AM05 gives a neutral In vacancy (VIn) (5-fold site) in BaMgIn3 intermetallic (space group I4mm, No. 107) (25-atom host supercell, chemical potentials taken from the elemental phases) (remark: doubtful: it includes the strain energy of another functional's geometry) a formation enthalpy of 1.38 eV.

HSE06 hybrid DFT predicts that a neutral Te vacancy in CdZn2S2Te (space group P3m1) (24-atom cell, from the pure elements) (remark: doubtful: it includes the strain energy of another functional's geometry) has a formation enthalpy of 3.13 eV.

r2SCAN meta-GGA gives a neutral Ge antisite on the Si site (GeSi) (site 2 of 4) in SnSiGe2 (space group Cm, No. 8) (32-atom host supercell, chemical potentials taken from the elemental phases) a formation enthalpy of -0.06 eV.

DFT (PBEsol) predicts that a neutral Cd vacancy (VCd) (site 1 of 6) in Cd6ZnS2Se5 (space group R3m, No. 160) (42-atom host supercell, chemical potentials taken from the elemental phases) has a formation enthalpy of 3.21 eV.

vdW-DF2 predicts that a neutral Ta vacancy (VTa) in TaNbNi intermetallic (space group Fmmm, No. 69) (36-atom host supercell, chemical potentials taken from the elemental phases) (remark: doubtful: it includes the strain energy of another functional's geometry) has a formation enthalpy of 1.78 eV.

HSE06 hybrid DFT predicts that a neutral Cu vacancy (VCu) in CrCuAl intermetallic (space group P4/nmm, No. 129) (24-atom host supercell, chemical potentials taken from the elemental phases) (remark: doubtful: it includes the strain energy of another functional's geometry) has a formation enthalpy of 0.89 eV.

r2SCAN meta-GGA gives a neutral Mn vacancy in ZrMnRh2 (space group P4/mmm) (32-atom cell, from the pure elements) (remark: not the ground state) a formation enthalpy of 2.23 eV.

r²SCAN+SOC predicts that a neutral C vacancy (Vac_C) (site 5 of 5) in niobium tungsten vanadium carbide (Nb3WVC5) (space group R3m, No. 160) (40-atom host supercell, chemical potentials taken from the elemental phases) (remark: doubtful: it includes the strain energy of another functional's geometry) has a formation enthalpy of -0.52 eV.

optB88-vdW predicts that a neutral Cu vacancy (VCu) in copper bismuth oxide (CuBi3O6) (space group P2/m, No. 10) (40-atom host supercell, chemical potentials taken from the elemental phases) (remark: doubtful: it includes the strain energy of another functional's geometry) has a formation enthalpy of 3.35 eV.

DFT (PBEsol) predicts that a neutral In antisite on the Pt site (InPt) (site 3 of 4) in Pt9ZnIn2 intermetallic (space group P4/mmm, No. 123) (24-atom host supercell, chemical potentials taken from the elemental phases) has a formation enthalpy of 0.01 eV.

HSE06 hybrid DFT predicts that a neutral Sb vacancy (VSb) (site 3 of 3) in calcium rhodium nickel antimonide (Ca2RhNi3Sb4) (space group P-4m2, No. 115) (30-atom host supercell, chemical potentials taken from the elemental phases) (remark: doubtful: it includes the strain energy of another functional's geometry) has a formation enthalpy of 3.30 eV.

r2SCAN meta-GGA gives a neutral Y vacancy (VY) (next to 3 S and 3 Se) in Y8PSe4S3 (space group R-3m, No. 166) (32-atom host supercell, chemical potentials taken from the elemental phases) a formation enthalpy of 1.08 eV.

r2SCAN meta-GGA predicts that a neutral Ga interstitial (Ga_i) in AgGa7 intermetallic (space group Fm-3m, No. 225) (Ag-rich environment, 32 atoms per supercell) (remark: doubtful: it includes the strain energy of another functional's geometry) has a formation enthalpy of 0.53 eV.

mBEEF gives a neutral Ca vacancy (VCa) (site 1 of 2) in calcium zinc germanide (CaZnGe) (space group P-6m2, No. 187) (36-atom host supercell, chemical potentials taken from the elemental phases) (remark: doubtful: it includes the strain energy of another functional's geometry) a formation enthalpy of 2.84 eV.

DFT (PBEsol) gives a neutral Cd vacancy (VCd) (site 4 of 4) in Cd6SSe5 (space group Cmmm, No. 65) (24-atom host supercell, chemical potentials taken from the elemental phases) a formation enthalpy of 2.12 eV.

MS1 gives a neutral Ga antisite on the Al site (GaAl) (next to 3 P and 1 Sb) in Ga3Al2P2Sb3 (space group R3m, No. 160) (30-atom host supercell, chemical potentials taken from the elemental phases) (remark: doubtful: it includes the strain energy of another functional's geometry) a formation enthalpy of 0.60 eV.

DFT (PBEsol) predicts that a neutral Na vacancy (VNa) in Rb2NaAsF6 (space group Fm-3m, No. 225) (40-atom host supercell, chemical potentials taken from the elemental phases) has a formation enthalpy of 4.06 eV.

MACE-MPA-0 (machine-learned potential) predicts that a neutral Co vacancy (next to 12 Co) in NbCo7 (space group Fm-3m) (32-atom cell, Nb-rich) has a formation enthalpy of 2.43 eV.

HSE06 hybrid DFT predicts that a neutral Se vacancy (VSe) in Y2TeSe (space group P4mm, No. 99) (32-atom host supercell, chemical potentials taken from the elemental phases) (remark: doubtful: it includes the strain energy of another functional's geometry) has a formation enthalpy of 4.11 eV.

r²SCAN+D3(BJ)-ATM gives a neutral Pt interstitial (Pt_i) in Y3Pt12Ga intermetallic (space group P4/mmm, No. 123) (32-atom host supercell, chemical potentials taken from the elemental phases) a formation enthalpy of 3.63 eV.

r2SCAN meta-GGA gives a neutral H interstitial defect (H_i) in potassium cadmium lead oxide (K2CdPbO4) (space group P2/m, No. 10) (32-atom host supercell, chemical potentials taken from the elemental phases) a formation enthalpy of 0.04 eV.

TPSS gives a neutral Sb vacancy (VSb) (next to 3 Cu) in strontium nickel copper antimonide (Sr2NiCuSb2) (space group P-6m2, No. 187) (24-atom host supercell, chemical potentials taken from the elemental phases) (remark: doubtful: it includes the strain energy of another functional's geometry) a formation enthalpy of 3.19 eV.

DFT (PBEsol) predicts that a neutral I interstitial (I_i) in Bi2InSe4I (space group C2/m, No. 12) (24-atom host supercell, chemical potentials taken from the elemental phases) has a formation enthalpy of 1.39 eV.

r²SCAN+D4 predicts that a neutral Al vacancy (VAl) (next to 3 As and 1 Sb) in Al3AsSb2 (space group P63mc, No. 186) (48-atom host supercell, chemical potentials taken from the elemental phases) (remark: doubtful: it includes the strain energy of another functional's geometry) has a formation enthalpy of 3.52 eV.